Computed values

According to r²SCAN+rVV10, the (001) surface of SrAu2SiTe4 (I222) (ending in 2 Te over SrAu2Si, from the bulk band edges) has an electron affinity of 4.8 eV.
At the r²SCAN+rVV10 level, the (1-12) surface of C2H5CdN3O5S (P-1) (ending in O over HO, from the bulk band edges) shows an electron affinity of 2.1 eV.
At the r²SCAN+rVV10 level, a (210)-oriented BaAl2Te4 surface (P4/nbm, tetragonal) (terminated by BaTe (out of BaAl2Te2), with Te, Al2Te (out of BaAl2Te2) and Te beneath, from the bulk band edges) shows an electron affinity of 2.6 eV.
At the HSE06 level, a (001)-oriented CaNb2O6 surface (C2/m, monoclinic) (O-terminated, with Nb, O and O beneath, from the bulk band edges) shows an electron affinity of 2.2 eV.
At the HSE06 level, a (010)-oriented C20H24N2O14Rb2 surface (P-1, triclinic) (H-terminated, with 2 H beneath, from the bulk band edges) shows an electron affinity of 4.1 eV.
According to HSE06, a (010)-oriented Ba2In2O5 surface (Pmm2, orthorhombic) (terminated by a half layer of InO, with O beneath, from the bulk band edges) has an electron affinity of 2.5 eV.
According to HSE06, a (11-1)-oriented K3BP2 surface (C2/c, monoclinic) (K-terminated, with P beneath, from the bulk band edges) has an electron affinity of 0.9 eV.
According to HSE06, a (101)-oriented stannite Ag2ZnSnS4 surface (terminated by a half layer of Zn, with S beneath, from the bulk band edges) has an electron affinity of 4.8 eV.
According to HSE06, the (121) surface of HoFeO3 (Pnma) (ending in O over 2 O, O and O, from the bulk band edges) (remark: 4f levels left out) has an electron affinity of 3.6 eV.
At the r²SCAN level, a (110)-oriented Mg2RuO4 surface (P4122, tetragonal) (terminated by a half layer of Mg, with Mg2Ru2O6 beneath, from the bulk band edges) shows an electron affinity of 3.8 eV.
At the HSE06 level, a (10-10)-oriented Sr3Al3Ge2SbO14 surface (P321, trigonal) (O-terminated, with Sr beneath, from the bulk band edges) shows an electron affinity of 2.9 eV.
At the HSE06 level, a (110)-oriented MgNi2O4 surface (I41/a, tetragonal) (Mg-terminated, with O beneath, from the bulk band edges) shows an electron affinity of 3.5 eV.
According to r²SCAN, the (010) surface of Ag2Cr2GeS6 (C2/m) (ending in AgCr over 2 S, from the bulk band edges) has an electron affinity of 4.4 eV.
According to HSE06, a (101)-oriented RhAsO4 surface (I41md, tetragonal) (O-terminated, with RhO2 beneath, from the bulk band edges) has an electron affinity of 6.0 eV.
At the r²SCAN+rVV10 level, the (100) surface of Y4N2Te3 (P21/c) (ending in Te over Te and Y, from the bulk band edges) shows an electron affinity of 3.3 eV.
At the r²SCAN level, a (001)-oriented Gd3Y13O24 surface (C2, monoclinic) (Gd3YO6-terminated, with YO2 beneath, from the bulk band edges) shows an electron affinity of 0.5 eV.
At the HSE06 level, the (100) surface of Sb2Se3 (P21/m) (ending in Se over SbSe, from the bulk band edges) shows an electron affinity of 4.5 eV. When Sb2Se3 (Pnma) is measured, the electron affinity is 4.15 eV.
At the HSE06 level, a (130)-oriented Y2MnS4 surface (Cmc21, orthorhombic) (S-terminated, with Y and S beneath, from the bulk band edges) shows an electron affinity of 3.4 eV.
According to HSE06, the (101) surface plane of roquesite (CuInS2) (S-terminated, with In beneath, from the bulk band edges) has an electron affinity of 4.7 eV. Experimentally, CuInS2 (chalcopyrite, I-42d) has an electron affinity of 4.04 eV.
At the r²SCAN+rVV10 level, a (102)-oriented Au2InAlTe4 surface (I-4, tetragonal) (Te-terminated, with Au2InAlTe3 beneath, from the bulk band edges) shows an electron affinity of 4.8 eV.
At the r²SCAN+rVV10 level, the (01-15) surface of Ba3V2Se8 (R-3m) (ending in 3 Se over Se, from the bulk band edges) shows an electron affinity of 4.4 eV.
According to r²SCAN, a (102)-oriented CdSiN2 surface (I-42d, tetragonal) (N-terminated, with Cd2Si2N2 beneath, from the bulk band edges) has an electron affinity of 3.9 eV.
According to HSE06, the (111) surface of RuGa2 (Fddd) (ending in Ga over Ga and Ru, from the bulk band edges) has an electron affinity of 3.5 eV.
According to r²SCAN, a (11-1)-oriented BiInO3 surface (C2/c, monoclinic) (O-terminated, with BiO beneath, from the bulk band edges) has an electron affinity of 3.5 eV.
At the r²SCAN level, a (10-11)-oriented CaZn2F6 surface (P-31m, trigonal) (F-terminated, with F and Zn beneath, from the bulk band edges) shows an electron affinity of 3.0 eV.
According to HSE06, a (010)-oriented Ba7In2Se6F8 surface (C2/m, monoclinic) (Ba7In2Se6F8-terminated, with Ba7In2Se6F8 beneath, from the bulk band edges) has an electron affinity of 2.5 eV.
According to r²SCAN, a (110)-oriented K2Zn(NH2)4 surface (P-1, triclinic) (terminated by 2 H, with H beneath, from the bulk band edges) has an electron affinity of 1.1 eV.
At the r²SCAN level, a (01-11)-oriented Sr3ZnNb2O9 surface (P-3m1, trigonal) (terminated by SrO (out of Sr3O3), with ZnNb2O6 beneath, from the bulk band edges) shows an electron affinity of 1.4 eV.
At the r²SCAN level, a (20-1)-oriented Ag2PbO2 surface (C2/c, monoclinic) (terminated by a half layer of PbO2, with 2 Ag beneath, from the bulk band edges) shows an electron affinity of 3.9 eV.
At the r²SCAN+U level, a (10-10)-oriented SrMoAsO6 surface (P312, trigonal) (terminated by 2 O, with Sr beneath, from the bulk band edges) shows an electron affinity of 2.6 eV.
According to r²SCAN, a (110)-oriented Mg2PdO4 surface (Cmmm, orthorhombic) (terminated by a half layer of Mg, with 2 O beneath, from the bulk band edges) has an electron affinity of 1.6 eV.
At the HSE06 level, a (001)-oriented Mg2HgZnSe4 surface (I-42m, tetragonal) (terminated by a half layer of HgZn, with 2 Se beneath, from the bulk band edges) shows an electron affinity of 4.4 eV.